Calculated properties

crystal, space group, theory, cell volume per atom [Å³/atom]
SrGaOsO5, No. 15, r2SCAN, 13.1